Simulation summary

RbHS3 (space group P21)
functional: r2SCAN+rVV10
C44: 3.4 GPa
C55: 7.4 GPa
C66: 7.9 GPa
C15: 3.3 GPa
C25: 2.1 GPa
C35: -2.0 GPa